First-principles data

In the lab, unstrained Bi2O3 (β, tetragonal, P-421c) shows a band gap of 2.58 eV. With DFT (PBEsol), we obtain for bismite (Bi2O3) (+3% biaxial strain in the (010) plane) a calculated E_g^dir of 2.394 eV. With HSE06@PBE, we obtain for Ga4Te2SeS [#8] a calculated E_g^dir of 1.057 eV. Experimentally, GaInO3 (β-Ga2O3 type, C2/m) has a band gap of 3.3 eV (approximate). With DFT-LDA, we obtain for GaInO3 [#161] a calculated E_g^dir of 1.801 eV. With PBE+D3(BJ), we obtain for Sn3ZnO4 [#107] (remark: doubtful: the k-points may have missed a band edge, or a crossing of bands) a calculated E_g^dir of 1.879 eV. In experiments on In0.5Al0.5N (alloy, wurtzite, P63mc), the optical gap is 2.56 eV (film, sputtered on sapphire, degenerate n-type 10^20-10^21 cm-3, Burstein-Moss shifted). With HSE06+D3(BJ), we obtain for ordered In0.5Al0.5N [#156] (on the lattice of InGaN2) a calculated E_g^dir of 1.627 eV. Calculations on ZnSnO2 [#99] (at 4.5 GPa) with HSEsol yield a calculated E_g^dir of 2.255 eV. With r2SCAN meta-GGA, we obtain for Al2BiLaO6 [#132] a calculated E_g^dir of 3.502 eV. With DFT (PBE), we obtain for Ga2AlP3 [I-4m2] a calculated E_g^dir of 1.806 eV.